Computed values

CaZn4Ge3 (P4/mmm), neutral O interstitial, 32-atom cell, from the pure elements | r2SCAN | formation energy: -0.47 eV
BaHf4S8 (R-3m), neutral S vacancy (site 1 of 2), 26-atom cell, from the pure elements | PET-OMat-S (machine-learned potential) | formation energy: 3.94 eV
NiBi2PtO6 (R3), neutral vacant oxygen site (3-fold site), pure-element reservoirs, 30-atom supercell | r2SCAN | formation energy: 2.67 eV
ScNi2Si (P6_3/mmc), neutral silicon on the nickel site, pure-element reservoirs, 32-atom supercell | PBEsol | formation energy: 0.25 eV
AlB4N5 (Imm2), neutral aluminum on the boron site (site 2 of 2), pure-element reservoirs, 50-atom supercell | PBEsol (remark: doubtful: the cell isn't fully relaxed) | formation energy: 1.37 eV
Nb2CuCS2 (P3m1), neutral S interstitial, 24-atom cell, from the pure elements | HSE06 (remark: doubtful: it includes the strain energy of another functional's geometry) | formation energy: 2.86 eV
ordered In0.875Al0.125Sb (Amm2), neutral vacant antimony site (site 4 of 4), pure-element reservoirs, 32-atom supercell | PBEsol | formation energy: 2.57 eV
Cd3Zn2Se4Te (R3m), neutral vacant zinc site (next to 3 Se and 1 Te), pure-element reservoirs, 40-atom supercell | r2SCAN (remark: doubtful) | formation energy: 2.61 eV
SrCaPd4In2 (P-6m2), neutral Sr vacancy, 32-atom cell, from the pure elements | r²SCAN+SOC (remark: doubtful: it includes the strain energy of another functional's geometry) | formation energy: 3.33 eV
InGaAl3N5 (Imm2), neutral In-on-Al antisite (site 1 of 3), 50-atom cell, from the pure elements | PBEsol | formation energy: 3.16 eV
MgRuAs (P4/nmm), neutral Mg vacancy, 24-atom cell, from the pure elements | HSE06 (remark: doubtful: it includes the strain energy of another functional's geometry) | formation energy: 0.90 eV
ZrInSb2 (Amm2), neutral Zr-on-Sb antisite (5-fold site), 24-atom cell, from the pure elements | HSE06 (remark: doubtful: it includes the strain energy of another functional's geometry) | formation energy: 1.98 eV
Ti5Pt4NiGe5 (Cm), neutral vacant germanium site (site 2 of 5), pure-element reservoirs, 45-atom supercell | PBEsol (remark: doubtful) | formation energy: 4.26 eV
Mg2ZrRh (P4mm), neutral vacant magnesium site (13-fold site), pure-element reservoirs, 32-atom supercell | PET-OMat-S (machine-learned potential) | formation energy: 1.41 eV
SnGe14C (P3m1), neutral vacant tin site, pure-element reservoirs, 64-atom supercell | LDA (remark: doubtful: it includes the strain energy of another functional's geometry) | formation energy: 2.04 eV
NbPt7 (C2/m), neutral hydrogen interstitial defect, Pt-rich environment, 32 atoms per supercell | MACE-MPA-0 (machine-learned potential) | formation energy: 0.38 eV
Y5Ag2In (I4/mcm), neutral oxygen interstitial defect, pure-element reservoirs, 32-atom supercell | BEEF-vdW (remark: doubtful: it includes the strain energy of another functional's geometry) | formation energy: -6.23 eV
La2RhNi3Si4 (P-4m2), neutral vacant silicon site (site 1 of 3), pure-element reservoirs, 30-atom supercell | HSE06 (remark: doubtful: it includes the strain energy of another functional's geometry) | formation energy: 2.43 eV
UPd5Al2 (Fmmm), neutral hydrogen interstitial defect, pure-element reservoirs, 32-atom supercell | PBEsol | formation energy: 0.39 eV
RhPd3 (Pm-3m), neutral vacant palladium site, Rh-rich environment, 32 atoms per supercell | MACE-MPA-0 (machine-learned potential) | formation energy: 1.39 eV
TaIrCoAl (P4mm), neutral aluminum on the tantalum site, pure-element reservoirs, 32-atom supercell | SevenNet-0 (machine-learned potential) | formation energy: -0.46 eV
Ga2B4As3Sb3 (P3m1), neutral arsenic on the boron site (site 2 of 4), pure-element reservoirs, 36-atom supercell | HSE06 (remark: doubtful: it includes the strain energy of another functional's geometry) | formation energy: 2.18 eV
Y4N2STe2 (C2/m), neutral vacant tellurium site, pure-element reservoirs, 27-atom supercell | HSE06 (remark: doubtful: it includes the strain energy of another functional's geometry) | formation energy: 3.70 eV
AuSb (Fm-3m), neutral vacant antimony site, Sb-rich environment, 32 atoms per supercell | HSE06 (remark: doubtful: it includes the strain energy of another functional's geometry) | formation energy: 0.90 eV
BaCaLa2Rh (P4/mmm), neutral oxygen interstitial defect, pure-element reservoirs, 30-atom supercell | PBEsol | formation energy: -5.30 eV
MgRh2Si (P4/mmm), neutral Rh-on-Si antisite, 32-atom cell, from the pure elements | OFR2 (remark: doubtful: it includes the strain energy of another functional's geometry) | formation energy: 2.29 eV
Ba2Sr3Ca4 (C2/m), neutral interstitial barium, pure-element reservoirs, 36-atom supercell | optPBE-vdW (remark: doubtful: it includes the strain energy of another functional's geometry) | formation energy: 1.13 eV
Zr5Sb3P (P6_3/mcm), neutral nitrogen interstitial defect, pure-element reservoirs, 36-atom supercell | r2SCAN | formation energy: 0.45 eV
CaB2NbO6 (R-3), neutral Li interstitial, 40-atom cell, from the pure elements | PBEsol | formation energy: 0.67 eV
Ti8N3O (C2/m), neutral interstitial nitrogen, pure-element reservoirs, 36-atom supercell | PBEsol | formation energy: -3.72 eV
HgRhF6 (R-3), neutral vacant mercury site, pure-element reservoirs, 32-atom supercell | r²SCAN+rVV10 | formation energy: 3.15 eV
TiPd5Si (P4/mmm), neutral Pd vacancy (11-fold site), 28-atom cell, from the pure elements | MS2 (remark: doubtful: it includes the strain energy of another functional's geometry) | formation energy: 2.44 eV